First-principles data

[r2SCAN+rVV10] Bi2Hf2Si3 (P2_1/m, #11): density = 9.13 g/cm³, energy above competing phases = 272 meV/atom, cohesive energy = 4.94 eV/atom, states at Fermi level = 0.42 per eV per atom
[r2SCAN+rVV10] Se4Zr (P2_1, #4): density = 5.18 g/cm³, energy above competing phases = 70 meV/atom, cohesive energy = 4.28 eV/atom
[r²SCAN] Ga2GeNi3 (P-6m2, #187): density = 7.77 g/cm³, energy above competing phases = -13 meV/atom, cohesive energy = 4.29 eV/atom, states at Fermi level = 0.50 per eV per atom
[r²SCAN] Al3Er2N5 (Pmn2_1, #31): density = 6.79 g/cm³, energy above competing phases = 52 meV/atom
[r²SCAN] Co2FeLi (P4/mmm, #123): density = 6.77 g/cm³, energy above competing phases = 281 meV/atom, cohesive energy = 3.75 eV/atom, states at Fermi level = 0.67 per eV per atom
[r²SCAN] Mo2Os5Th3 (P-6m2, #187): density = 15.91 g/cm³, energy above competing phases = 49 meV/atom, cohesive energy = 7.14 eV/atom, states at Fermi level = 0.95 per eV per atom
[r²SCAN] Be2Cu2O5 (C2, #5): density = 4.81 g/cm³, energy above competing phases = 76 meV/atom, cohesive energy = 4.88 eV/atom
[r2SCAN+rVV10] Ge3Se7 (Cc): density = 4.69 g/cm³, energy above competing phases = 72 meV/atom, cohesive energy = 3.31 eV/atom; vs measured: Ge0.30Se0.70 (alloy, amorphous): density = 4.34 g/cm³